According to GGA-PBEsol, SrCaSn2O6 (strontium calcium tin oxide) in P4/mmm, #123 (remark: without LO-TO splitting) has a top zone-centre optical mode of 810 cm^-1.

According to MS-B86bl, H2Ca2O3 in P-3m1 (remark: doubtful: it includes the strain energy of another functional's geometry) has an E_form of -2.04 eV atom⁻¹.

At the EAM (force field) level, Pt4Ag3 in R3 shows a mean atomic volume of 15.2 Å3/atom.

At the r²SCAN level, CaV2S4 (calcium vanadium sulfide) in Pnma, #62 shows an E_form of -1.54 eV atom⁻¹.

According to GGA-PBEsol, Ca2HgO3 (calcium mercury oxide) in Immm, #71 has an E_form of -2.14 eV atom⁻¹.

According to GGA-PBEsol, Ru3FeCa2Si2P2 in Iba2, #45 has an E_form of -0.84 eV atom⁻¹.

At the HISS level, C4H10Cl2N10Zn in C2/c (at 4 GPa) shows a theoretical direct band gap of 6.378 eV.

At the PET-OMat-S (machine-learned potential) level, CuAl in R-3m shows an E_form of -0.13 eV atom⁻¹. Measurements on CuAl (C2/m) find a formation enthalpy of -0.212 eV/atom (298 K).

At the GGA-PBEsol level, Hf4ZrSnN8 (hafnium zirconium tin nitride) in Amm2, #38 (-1.2% uniaxial strain along [010]) shows a mean atomic volume of 11.8 Å3/atom.

According to r²SCAN, the La-Rh-Fe-Bi compound La2Rh4FeBi3 in P-4m2, #115 (remark: not the ground state) has a mean atomic volume of 22.1 Å3/atom.

According to HSE06, MgCd3Te4 (magnesium cadmium telluride) in I-42m, #121 (+0.75% biaxial strain in the (110) plane) has a perpendicular strain ε⊥ along the (110) normal of -0.655 %.

According to HSE06, Ba2CaMgCd2Bi2As2 in Cm has a theoretical VBM–CBM gap of 0.58 eV.

At the HSE06 level, K2AcBiTe4 (potassium actinium bismuth telluride) in P2/m, #10 shows an average distance from the Te site to its 6 nearest neighbors of 3.419 Å.

At the GGA-PBEsol level, HfNb3Pt4Si4 (hafnium niobium platinum silicide) in Pm, #6 shows a theoretical VBM–CBM gap of 0.00 eV.

According to PET-MAD-S 1.6 (machine-learned potential), AgBGeS4 in I-4, #82 has an E_form of -0.42 eV atom⁻¹.

At the r²SCAN level, the Y-Cr-Ga compound YCr2Ga2 in I4/mmm, #139 shows a N(E) within ~0.2 eV of EF of 0.536 states/eV per atom and a largest local magnetic moment (spin contribution) of 3.300 μB.

According to SevenNet-l3i5 (machine-learned potential), Ta2Ca3O3Se4 in P63, #173 (on the lattice of Ca3Ta2O3S4) has a bulk modulus K of 74 GPa.

According to GGA-PBEsol, CaTiPb2O6 (calcium titanium lead oxide) in P4mm, #99 (+0.75% biaxial strain in the (001) plane) has a mh* (harmonic average over directions) of 0.722 mₑ, a strain energy Es of 0.515 meV atom⁻¹ and an average in-plane stress (tensile positive) of 0.712 GPa.

According to GGA-PBEsol, AgLi3H4Se4 in P2, #3 has an E_form of -0.48 eV atom⁻¹.

At the GGA-PBEsol level, ZrCaSiGeO7 in P1, #1 (-2.4% biaxial strain in the (001) plane, other dimensions held) shows a theoretical direct band gap of 4.734 eV.

According to r²SCAN, Cu6TiWSe8 (copper titanium tungsten selenide) in F-43m, #216 has a me* of 0.99 mₑ.

At the SevenNet-0 (machine-learned potential) level, the Hf-Mo compound Hf4Mo3 in R-3m, #166 (remark: without LO-TO splitting) shows a top zone-centre optical mode of 149 cm^-1.

At the r²SCAN level, the Ti-W compound Ti2W5 in C2/m, #12 shows a mean distance between the W site and its first-shell neighbors of 2.899 Å.

According to GGA-PBEsol, Rb2CuNiCl6 (rubidium copper nickel chloride) in P-3m1, #164 (+1% biaxial strain in the (0001) plane) (remark: doubtful) has a mean atomic volume of 24.0 Å3/atom.